Relaxed structures from a DFT study of interstitial Ag at the Cd core of the Frank partial of interstitial type in CdTe (F-43m)

They can include metastable forms and reference structures, such as a clean host or a free molecule. Learned potentials proposed many of the starting structures, and made any amorphous part.

Carriers that the clean core traps (312 Cd and 312 Te atoms, charge -2), relaxed in r2SCAN:
624
Lattice="24.1519 -24.6526 0.0031 23.9229 24.6526 -0.1369 0 0 18.5481" pbc="T T T"
Cd 33.415 -11.365 -0.054
Cd 41.644 2.277 -0.102
Te 17.003 3.349 -0.05
Te 33.541 3.316 -0.064
Cd 28.026 4.234 -0.051
Cd 19.713 4.276 -0.057
Cd 35.854 5.044 -0.06
Te 28.053 7.092 -0.081
Te 19.922 7.158 -0.053
Cd 22.625 8.017 -0.057
Cd 30.726 8.107 -0.105
Te 22.697 10.876 -0.088
Te 30.77 10.979 -0.117
Te 14.575 11.565 -0.051
Cd 25.382 11.8 -0.099
Cd 17.336 12.148 -0.077
Te 27.939 -15.61 -0.032
Cd 30.655 -14.8 -0.04
Te 14.691 -12.538 0.006
Te 30.637 -11.963 -0.037
Cd 25.309 -10.85 -0.037
Te 33.352 -8.5 -0.039
Te 17.354 -8.409 -0.024
Cd 12.066 -8.17 0.026
Te 25.337 -8.007 -0.038
Cd 36.131 -7.961 -0.021
Cd 19.928 -7.156 -0.033
Cd 28.044 -7.11 -0.038
Te 12.221 -5.36 0.019
Cd 6.771 -5.105 0.014
Te 36.077 -5.073 0.02
Te 19.958 -4.298 -0.034
Te 28.097 -4.257 -0.034
Cd 30.839 -3.43 -0.024
Cd 22.629 -3.296 -0.036
Te 6.699 -2.294 0.003
Cd 4.056 -1.37 0.003
Te 30.853 -0.54 0.006
Te 22.611 -0.441 -0.041
Cd 33.58 0.349 -0.015
Cd 25.327 0.466 -0.029
Te 3.904 1.445 -0.011
Te 25.307 3.319 -0.048
Te 11.761 8.141 0.015
Cd 37.732 1.979 1.099
Cd 40.493 -1.377 2.016
Cd 13.617 -0.971 2.018
Te 43.115 -2.341 2.12
Cd 45.485 2.395 2.14
Te 40.235 -5.809 2.186
Cd 42.986 -5.149 2.173
Te 16.012 -4.696 2.231
Te 40.347 1.408 2.213
Te 7.918 1.514 2.196
Cd 32.132 4.28 2.249
Te 37.397 4.52 2.239
Cd 15.663 4.576 2.226
Cd 39.96 5.764 2.156
Cd 7.742 6.12 2.24
Te 32.109 7.182 2.214
Te 15.814 7.487 2.226
Cd 26.682 8.021 2.242
Cd 18.55 8.198 2.233
Cd 34.564 8.682 2.16
Cd 10.626 9.453 2.175
Te 26.741 10.872 2.219
Te 18.627 11.067 2.235
Te 34.692 11.525 2.186
Cd 21.35 11.857 2.219
Cd 29.404 11.899 2.202
Te 21.401 14.699 2.2
Te 29.465 14.751 2.19
Cd 24.09 15.602 2.192
Cd 16.075 16.023 2.217
Cd 32.052 15.971 2.179
Te 24.1 18.436 2.173
Cd 26.754 19.42 2.177
Cd 24.12 23.231 2.158
Te 24.191 -23.252 2.293
Te 21.386 -19.441 2.295
Te 29.215 -19.407 2.279
Cd 24.014 -18.42 2.29
Te 16.014 -16.071 2.312
Te 31.959 -15.726 2.283
Te 23.967 -15.593 2.288
Cd 18.611 -14.901 2.295
Cd 26.635 -14.636 2.278
Te 34.684 -12.363 2.293
Te 18.655 -12.068 2.296
Cd 13.296 -11.765 2.329
Te 26.637 -11.802 2.283
Cd 21.267 -10.923 2.286
Cd 29.349 -10.946 2.272
Te 37.42 -9.057 2.291
Te 21.307 -8.076 2.282
Te 29.361 -8.103 2.281
Cd 15.947 -7.544 2.274
Cd 32.117 -7.378 2.277
Cd 23.978 -7.076 2.281
Te 8.233 -5.855 2.309
Cd 10.815 -4.572 2.323
Te 32.134 -4.502 2.292
Te 24.021 -4.226 2.277
Cd 18.55 -3.379 2.284
Cd 26.728 -3.312 2.285
Te 2.832 -2.397 2.328
Cd 8.022 -1.274 2.251
Te 34.876 -0.892 2.348
Te 18.499 -0.5 2.28
Te 26.742 -0.457 2.288
Cd 29.467 0.438 2.319
Cd 21.191 0.489 2.272
Cd 5.265 2.432 2.257
Te 21.152 3.348 2.271
Te 29.435 3.303 2.269
Cd 23.885 4.228 2.27
Te 23.986 7.081 2.265
Cd 13.338 12.716 2.253
Te 13.437 -8.932 2.362
Cd 34.917 -3.836 2.355
Te 12.927 3.965 2.365
Te 10.849 -1.735 2.457
Cd 37.062 0.016 3.983
Te 39.04 -2.052 4.339
Cd 11.787 5.525 4.38
Cd 38.903 -4.843 4.501
Cd 44.387 -1.418 4.451
Te 44.287 1.391 4.474
Te 41.389 5.071 4.482
Te 35.967 7.914 4.478
Cd 30.728 8.112 4.533
Cd 14.643 8.696 4.542
Cd 38.497 9.273 4.495
Te 22.672 10.866 4.54
Te 30.771 10.985 4.521
Cd 25.362 11.796 4.53
Cd 33.301 12.334 4.504
Te 25.423 14.641 4.509
Te 17.363 14.988 4.537
Cd 28.086 15.64 4.504
Cd 20.105 15.694 4.52
Te 20.124 18.518 4.491
Te 28.099 18.479 4.488
Cd 22.807 19.411 4.496
Te 22.861 22.242 4.477
Cd 25.468 -22.235 4.583
Te 25.299 -19.407 4.603
Cd 20.077 -18.522 4.619
Cd 27.943 -18.432 4.593
Te 20.009 -15.709 4.615
Te 27.927 -15.61 4.6
Cd 30.628 -14.774 4.568
Cd 22.642 -14.653 4.607
Te 14.702 -12.54 4.639
Te 30.626 -11.946 4.6
Te 22.635 -11.82 4.606
Cd 33.399 -11.342 4.612
Cd 17.253 -11.235 4.608
Cd 25.308 -10.848 4.6
Te 9.507 -9.48 4.646
Te 33.352 -8.485 4.604
Te 17.344 -8.39 4.594
Te 25.338 -8.005 4.6
Cd 36.135 -7.962 4.613
Cd 19.93 -7.168 4.602
Cd 28.045 -7.11 4.599
Cd 6.796 -5.089 4.611
Te 19.966 -4.31 4.586
Te 28.097 -4.256 4.604
Cd 14.678 -3.904 4.601
Cd 30.839 -3.43 4.607
Cd 22.635 -3.299 4.592
Te 6.815 -2.266 4.61
Cd 4.141 -1.38 4.622
Te 14.57 -1.055 4.609
Te 30.851 -0.54 4.644
Te 22.619 -0.444 4.584
Cd 17.09 0.433 4.605
Cd 33.576 0.352 4.627
Cd 25.335 0.464 4.603
Te 3.952 1.437 4.559
Cd 41.635 2.271 4.568
Cd 8.998 2.385 4.629
Te 25.309 3.316 4.589
Te 33.544 3.319 4.57
Te 16.976 3.369 4.589
Cd 28.028 4.234 4.586
Cd 19.715 4.255 4.596
Cd 35.85 5.059 4.576
Te 8.979 5.186 4.595
Te 19.853 7.14 4.569
Te 28.056 7.091 4.561
Cd 22.57 8.01 4.565
Te 11.832 8.353 4.574
Te 14.593 11.588 4.584
Cd 17.364 12.145 4.552
Cd 12.032 -8.104 4.666
Te 12.132 -5.274 4.726
Te 36.078 -5.074 4.659
Te 11.744 1.806 5.027
Cd 11.545 -1.041 5.079
Cd 37.708 1.991 5.65
Cd 40.479 -1.379 6.656
Te 40.223 -5.818 6.819
Cd 42.973 -5.158 6.808
Te 43.097 -2.349 6.761
Cd 45.558 2.387 6.778
Cd 39.947 5.763 6.79
Te 32.114 7.182 6.848
Cd 34.568 8.685 6.799
Te 26.725 10.869 6.85
Te 34.697 11.528 6.818
Cd 29.39 11.893 6.836
Te 21.408 14.696 6.837
Te 29.448 14.745 6.827
Cd 24.099 15.599 6.828
Cd 32.029 15.971 6.825
Te 24.123 18.434 6.807
Cd 26.781 19.424 6.812
Cd 24.151 23.242 6.777
Te 24.274 -23.238 6.934
Te 21.397 -19.45 6.931
Te 29.211 -19.39 6.923
Cd 24.02 -18.423 6.92
Te 16.013 -16.072 6.948
Te 31.912 -15.702 6.915
Te 23.97 -15.596 6.925
Cd 18.605 -14.891 6.929
Cd 26.636 -14.637 6.92
Te 34.69 -12.417 6.915
Te 18.649 -12.057 6.929
Cd 13.297 -11.755 6.95
Te 26.632 -11.803 6.92
Cd 21.266 -10.922 6.926
Cd 29.338 -10.938 6.915
Te 37.414 -9.068 6.928
Te 21.307 -8.075 6.921
Te 29.364 -8.096 6.918
Cd 15.968 -7.582 6.931
Cd 32.115 -7.349 6.914
Cd 23.977 -7.074 6.918
Te 16.073 -4.735 6.909
Te 32.143 -4.479 6.928
Te 24.015 -4.224 6.915
Cd 18.592 -3.374 6.905
Cd 26.724 -3.314 6.923
Te 2.868 -2.39 6.935
Te 18.532 -0.502 6.905
Te 26.739 -0.459 6.927
Cd 21.216 0.481 6.902
Te 7.69 1.419 6.894
Te 40.289 1.403 6.853
Cd 5.082 2.452 6.922
Te 21.157 3.341 6.914
Te 29.438 3.3 6.904
Cd 23.887 4.23 6.905
Cd 32.135 4.279 6.884
Te 37.391 4.503 6.868
Cd 7.733 6.156 6.906
Te 23.959 7.083 6.883
Te 15.804 7.492 6.909
Cd 26.66 8.019 6.871
Cd 18.568 8.202 6.891
Cd 10.563 9.373 6.898
Te 18.627 11.066 6.878
Cd 21.355 11.853 6.86
Cd 13.338 12.708 6.909
Cd 16.069 16.013 6.852
Te 13.435 -8.921 6.97
Te 8.163 -5.857 6.963
Cd 34.929 -3.814 6.991
Cd 8.078 -1.39 6.971
Te 34.91 -0.867 6.98
Cd 29.464 0.434 6.958
Cd 15.859 4.535 6.973
Cd 10.693 -4.518 7.062
Te 12.945 4.745 7.146
Te 10.754 -1.761 7.59
Te 12.009 2.17 7.76
Cd 37.071 0.036 8.665
Te 14.535 -0.907 8.805
Cd 9.223 2.518 8.936
Te 39.036 -2.053 8.984
Cd 38.904 -4.843 9.14
Cd 44.4 -1.42 9.074
Te 44.277 1.389 9.074
Te 41.388 5.074 9.111
Te 35.971 7.904 9.112
Cd 38.495 9.275 9.129
Cd 33.302 12.332 9.135
Cd 28.081 15.636 9.147
Te 20.13 18.526 9.122
Te 28.089 18.473 9.139
Cd 22.813 19.416 9.117
Te 22.877 22.245 9.09
Te 25.294 -19.401 9.243
Cd 20.077 -18.52 9.247
Cd 27.938 -18.43 9.245
Te 20.007 -15.707 9.245
Te 27.926 -15.608 9.243
Cd 22.641 -14.656 9.243
Te 30.625 -11.939 9.236
Te 22.637 -11.822 9.242
Cd 33.394 -11.329 9.208
Cd 25.309 -10.847 9.241
Te 33.351 -8.474 9.228
Te 25.339 -8.005 9.236
Cd 19.935 -7.159 9.24
Cd 28.046 -7.11 9.238
Te 19.962 -4.302 9.237
Te 28.1 -4.256 9.24
Cd 14.66 -3.74 9.154
Cd 30.842 -3.43 9.249
Cd 22.633 -3.3 9.237
Te 22.614 -0.445 9.23
Cd 17.043 0.34 9.238
Cd 25.331 0.462 9.243
Cd 41.626 2.275 9.174
Te 25.314 3.315 9.22
Te 33.542 3.316 9.207
Cd 28.032 4.234 9.219
Cd 19.72 4.255 9.238
Cd 35.853 5.046 9.209
Te 9.029 5.272 9.239
Te 19.854 7.139 9.217
Te 28.055 7.092 9.182
Cd 22.572 8.01 9.201
Cd 30.727 8.112 9.163
Te 22.671 10.865 9.183
Te 30.771 10.985 9.151
Te 14.618 11.623 9.235
Cd 25.362 11.794 9.169
Cd 17.391 12.166 9.205
Te 25.42 14.639 9.151
Te 17.376 15.005 9.173
Cd 20.118 15.704 9.155
Cd 25.492 -22.224 9.277
Cd 30.625 -14.764 9.252
Te 14.697 -12.538 9.265
Cd 17.255 -11.248 9.255
Te 9.518 -9.485 9.271
Te 17.357 -8.404 9.251
Cd 12.054 -8.13 9.299
Cd 36.135 -7.957 9.252
Te 12.206 -5.307 9.329
Cd 6.78 -5.083 9.303
Te 36.078 -5.07 9.293
Te 6.728 -2.265 9.301
Cd 4.067 -1.371 9.28
Te 30.857 -0.54 9.279
Cd 33.585 0.349 9.259
Te 3.976 1.448 9.298
Te 17 3.329 9.293
Te 11.841 8.52 9.299
Cd 14.676 8.736 9.265
Cd 11.805 5.756 9.664
Cd 37.722 1.984 10.359
Cd 40.491 -1.376 11.29
Cd 13.595 -0.983 11.334
Cd 42.988 -5.146 11.444
Te 43.112 -2.338 11.392
Cd 45.478 2.397 11.402
Cd 39.956 5.764 11.427
Cd 34.567 8.678 11.429
Te 34.695 11.521 11.45
Te 24.098 18.434 11.444
Cd 26.751 19.421 11.447
Cd 24.121 23.229 11.423
Te 24.182 -23.255 11.54
Cd 15.949 -7.525 11.544
Te 40.236 -5.8 11.456
Te 16.007 -4.673 11.501
Cd 8.068 -1.198 11.526
Cd 21.198 0.484 11.545
Te 40.33 1.409 11.49
Te 8.171 1.599 11.456
Cd 5.461 2.413 11.522
Te 21.171 3.344 11.548
Te 29.438 3.302 11.541
Te 12.824 3.975 11.539
Cd 23.9 4.23 11.54
Cd 32.135 4.279 11.521
Te 37.393 4.52 11.511
Te 23.987 7.083 11.502
Te 32.11 7.182 11.482
Cd 26.683 8.023 11.5
Cd 18.553 8.191 11.549
Te 26.741 10.874 11.482
Te 18.631 11.063 11.524
Cd 21.354 11.855 11.507
Cd 29.405 11.901 11.471
Te 21.404 14.697 11.477
Te 29.468 14.753 11.46
Cd 24.093 15.6 11.469
Cd 16.084 16.034 11.49
Cd 32.057 15.971 11.457
Te 21.388 -19.439 11.567
Te 29.197 -19.433 11.555
Cd 24.017 -18.418 11.562
Te 16.013 -16.071 11.582
Te 31.929 -15.722 11.556
Te 23.967 -15.591 11.563
Cd 18.61 -14.903 11.568
Cd 26.633 -14.633 11.564
Te 34.68 -12.282 11.557
Te 18.657 -12.07 11.567
Cd 13.3 -11.772 11.587
Te 26.636 -11.8 11.56
Cd 21.269 -10.923 11.561
Cd 29.348 -10.941 11.566
Te 37.428 -9.04 11.565
Te 13.449 -8.938 11.605
Te 21.311 -8.077 11.557
Te 29.362 -8.099 11.559
Cd 32.117 -7.372 11.56
Cd 23.981 -7.077 11.557
Te 8.248 -5.855 11.583
Te 32.136 -4.497 11.568
Te 24.025 -4.227 11.551
Cd 34.919 -3.829 11.629
Cd 18.558 -3.384 11.557
Cd 26.731 -3.313 11.56
Te 2.831 -2.398 11.595
Te 34.883 -0.885 11.623
Te 18.506 -0.507 11.553
Te 26.747 -0.458 11.56
Cd 29.472 0.436 11.593
Cd 15.59 4.561 11.563
Cd 7.695 6.12 11.579
Te 15.808 7.482 11.579
Cd 10.547 9.555 11.625
Cd 13.35 12.733 11.568
Cd 10.814 -4.54 11.665
Te 10.867 -1.71 11.877
Cd 37.068 0.019 13.265
Te 39.043 -2.051 13.617
Cd 44.385 -1.414 13.722
Te 44.278 1.395 13.736
Te 3.959 1.452 13.743
Cd 11.818 5.446 13.731
Te 22.86 22.25 13.743
Cd 25.473 -22.229 13.812
Cd 38.906 -4.841 13.777
Te 6.812 -2.261 13.837
Cd 41.625 2.274 13.839
Te 33.542 3.319 13.845
Te 17.002 3.376 13.842
Te 41.384 5.075 13.754
Te 28.055 7.092 13.823
Te 19.919 7.162 13.842
Te 35.964 7.911 13.751
Cd 22.625 8.02 13.822
Cd 30.728 8.107 13.801
Te 11.812 8.378 13.821
Cd 38.495 9.268 13.766
Te 22.7 10.879 13.816
Te 30.77 10.979 13.789
Cd 25.385 11.806 13.8
Cd 17.365 12.167 13.836
Cd 33.304 12.317 13.773
Te 25.433 14.65 13.783
Te 17.37 15.011 13.809
Cd 28.094 15.645 13.775
Cd 20.111 15.709 13.792
Te 20.127 18.532 13.763
Te 28.095 18.481 13.757
Cd 22.809 19.42 13.764
Te 25.296 -19.403 13.876
Cd 20.074 -18.522 13.891
Cd 27.943 -18.435 13.881
Te 20.007 -15.709 13.889
Te 27.935 -15.612 13.873
Cd 30.644 -14.787 13.892
Cd 22.641 -14.653 13.884
Te 14.7 -12.545 13.903
Te 30.631 -11.954 13.88
Te 22.635 -11.819 13.883
Cd 33.402 -11.337 13.922
Cd 17.251 -11.239 13.876
Cd 25.309 -10.848 13.881
Te 9.511 -9.501 13.915
Te 33.352 -8.478 13.885
Te 17.346 -8.394 13.855
Cd 12.051 -8.164 13.925
Te 25.339 -8.005 13.878
Cd 36.134 -7.954 13.89
Cd 19.93 -7.169 13.875
Cd 28.047 -7.11 13.881
Cd 6.788 -5.08 13.863
Te 36.079 -5.067 13.933
Te 19.971 -4.311 13.859
Te 28.098 -4.256 13.882
Cd 14.685 -3.88 13.885
Cd 30.841 -3.431 13.886
Cd 22.639 -3.299 13.865
Cd 4.15 -1.36 13.883
Te 14.581 -1.029 13.906
Te 30.853 -0.54 13.92
Te 22.626 -0.445 13.855
Cd 17.098 0.447 13.876
Cd 33.579 0.352 13.903
Cd 25.34 0.466 13.874
Te 25.315 3.319 13.861
Cd 28.033 4.235 13.858
Cd 19.729 4.28 13.862
Cd 35.849 5.057 13.851
Te 8.989 5.178 13.867
Te 14.598 11.605 13.875
Te 12.187 -5.344 13.984
Cd 9.143 2.375 14.036
Cd 14.629 8.692 13.961
Cd 11.581 -0.87 14.493
Te 11.804 1.92 14.919
Cd 37.708 1.99 14.938
Cd 40.481 -1.376 15.935
Te 43.101 -2.342 16.038
Cd 45.554 2.388 16.035
Cd 24.15 23.247 16.044
Te 40.226 -5.812 16.095
Cd 42.975 -5.151 16.084
Te 7.543 1.349 16.075
Te 40.294 1.406 16.132
Te 37.39 4.507 16.144
Cd 39.946 5.768 16.066
Te 32.107 7.18 16.123
Cd 26.678 8.017 16.144
Cd 34.564 8.675 16.075
Te 26.732 10.867 16.125
Te 34.693 11.517 16.094
Cd 21.441 11.937 16.138
Cd 29.395 11.878 16.11
Te 29.436 14.726 16.1
Te 21.444 14.766 16.113
Cd 24.136 15.64 16.104
Cd 32.017 15.931 16.093
Cd 16.067 16.017 16.13
Te 24.133 18.467 16.081
Cd 26.792 19.445 16.08
Te 24.271 -23.233 16.168
Te 21.392 -19.449 16.204
Te 29.22 -19.383 16.197
Cd 24.015 -18.421 16.194
Te 16.007 -16.068 16.225
Te 31.966 -15.724 16.192
Te 23.974 -15.594 16.198
Cd 18.602 -14.891 16.203
Cd 26.645 -14.643 16.196
Te 34.689 -12.449 16.196
Te 18.644 -12.057 16.201
Cd 13.301 -11.784 16.225
Te 26.639 -11.807 16.196
Cd 21.262 -10.922 16.201
Cd 29.35 -10.948 16.2
Te 37.411 -9.058 16.202
Te 13.446 -8.954 16.242
Te 21.303 -8.074 16.197
Te 29.367 -8.102 16.196
Cd 15.969 -7.599 16.195
Cd 32.119 -7.355 16.202
Cd 23.974 -7.073 16.193
Te 8.121 -5.911 16.216
Te 16.093 -4.755 16.168
Te 32.143 -4.483 16.207
Te 24.014 -4.223 16.192
Cd 18.597 -3.365 16.177
Cd 26.722 -3.312 16.198
Te 2.87 -2.373 16.192
Cd 8.079 -1.423 16.221
Te 18.548 -0.495 16.17
Te 26.736 -0.457 16.202
Cd 29.462 0.435 16.232
Cd 21.225 0.491 16.171
Cd 4.989 2.466 16.152
Te 29.435 3.302 16.181
Te 21.166 3.35 16.179
Cd 23.893 4.237 16.177
Cd 32.133 4.278 16.161
Cd 15.789 4.594 16.171
Te 13.171 5.481 16.159
Cd 7.775 6.125 16.212
Te 23.982 7.088 16.156
Te 16.075 7.656 16.193
Cd 18.755 8.37 16.172
Te 18.715 11.211 16.156
Cd 13.325 12.718 16.197
Cd 10.669 -4.634 16.264
Cd 34.928 -3.813 16.268
Te 34.911 -0.866 16.259
Cd 10.669 9.318 16.273
Te 10.705 -1.945 16.858
Te 11.651 1.694 17.676
Cd 37.068 0.033 17.954
Te 14.585 -0.961 18.051
Cd 8.962 2.342 18.239
Te 39.037 -2.055 18.261
Te 44.296 1.394 18.349
Cd 38.904 -4.846 18.418
Cd 14.676 -3.784 18.418
Cd 44.405 -1.416 18.352
Cd 11.851 4.54 18.378
Te 41.388 5.076 18.385
Te 35.967 7.903 18.391
Cd 14.516 8.636 18.403
Cd 38.491 9.274 18.41
Cd 33.301 12.324 18.414
Te 25.425 14.643 18.428
Te 17.361 14.996 18.45
Cd 28.084 15.634 18.423
Cd 20.102 15.703 18.432
Te 20.129 18.529 18.399
Te 28.076 18.469 18.411
Cd 22.811 19.423 18.396
Te 22.884 22.254 18.366
Cd 25.43 -22.224 18.537
Te 25.286 -19.398 18.518
Cd 20.077 -18.519 18.522
Cd 27.934 -18.433 18.512
Te 20.006 -15.706 18.519
Cd 22.642 -14.657 18.515
Te 22.635 -11.823 18.515
Cd 17.252 -11.254 18.529
Te 9.514 -9.495 18.545
Cd 17.052 0.363 18.497
Te 9.026 5.15 18.505
